| crystal | symmetry | functional | ab-plane effective electron mass [m_e] | m_e* along c [m_e] |
|---|---|---|---|---|
| Cs3HgH5 | #140 | r²SCAN | 1.4 | 0.53 |
| SbSeF | #156 | r2SCAN+rVV10 | 0.21 | 0.27 |